Ni3Cu4 intermetallic (C2/m)
functional: MEAM (force field)
lowest optical phonon at the zone centre (negative if imaginary): 116.3 cm⁻¹

Al2SeSTe (Cc)
functional: WC
onset of strong absorption (10 per μm): 2.759 eV
reflectance at 589 nm: 24.49 %
refractive index at 589 nm: 2.959
extinction coefficient at 589 nm: 0.000
refractive index at 193 nm: 1.940
extinction coefficient at 193 nm: 2.119

(110)-oriented Heusler AlNi2Ta surface, 12.6 Å thick film
functional: HSEsol+SOC
work function: 4.55 eV

ordered Hf0.5Ti0.5V4Si3 (C2), neutral vacant vanadium site (Va_V), supercell of 32 atoms
functional: HISS
density of states within about 0.4 eV of the Fermi level: 0.462 states/eV per atom

Ba5Sr2 intermetallic (R-3m), (11-20)-oriented surface, 6.8 Å thick film
functional: r2SCAN+D4
work function: 2.38 eV

nickel germanide (Ni3Ge) (I4/mmm), (100)-oriented surface, 9.0 Å thick film
functional: r2SCAN
mean distance to the nearest neighbour: 2.409 Å
distance between the film's outermost nuclei: 7.267 Å
shortest distance between two atoms: 2.380 Å

CrNi5 intermetallic (P4/mmm), (101)-oriented surface, 9.5 Å thick film
functional: PBEsol
remark: doubtful
spin polarisation near the Fermi level: -48.55 %

PtCu8 intermetallic (I4/mmm), neutral vacant Cu site (Va_Cu) (next to 10 Cu and 2 Pt), 27-atom host supercell, Cu-rich regime
functional: r2SCAN
formation energy: 1.26 eV

cubic WO3, Pt-for-W substitution (Pt_W), Pt doping level: 11.1%
functional: revTPSS
net spin moment of the cell: 2 μB
largest spin moment on one atom: 0.119 μB

gold indium tin antimonide (Au2In2SnSb) (P-4m2), Bi-for-Sb substitution (Bi_Sb), sublattice concentration 1/4
functional: r2SCAN
density of states within about 0.4 eV of the Fermi level: 0.387 states/eV per atom

Pt3Ti2S5Se5 (P3m1), neutral vacant S site (Va_S) (site 3 of 5), supercell of 45 atoms
functional: HSE06+D3(BJ)
remark: doubtful: the average over energy may be far from the value at the Fermi level itself, and can even change the other way
density of states within about 0.4 eV of the Fermi level: 0.196 states/eV per atom

potassium strontium tin bromide (K2SrSnBr6) (R3), neutral native K interstitial (K_i), supercell of 30 atoms
functional: DD-PBE0
computed widest gap near the Fermi level: 2.698 eV
computed gap between filled and empty levels: 2.385 eV
net spin moment of the cell: 1 μB
largest spin moment on one atom: 0.401 μB

AuSn4Sb (C2/c), (001) surface, 8.8 Å film
functional: HISS
remark: doubtful: it includes the strain energy of another functional's geometry
surface energy: 0.38 J/m²

(11-20)-oriented ordered Ti2Ga0.5Al0.5N surface (P-6m2), 4.5 Å thick film
functional: r2SCAN
mean distance to the nearest neighbour: 2.162 Å
distance between the film's outermost nuclei: 2.879 Å
shortest distance between two atoms: 1.929 Å

zirconium molybdenum selenide (ZrMoSe4) (Cm), nanosheet, number of layers: 1
functional: rVV10
ionization potential: 5.89 eV

silver zinc chloride (Ag2ZnCl4) (I-4)
functional: HSE06
computed widest gap near the Fermi level: 3.740 eV
computed gap between filled and empty levels: 3.740 eV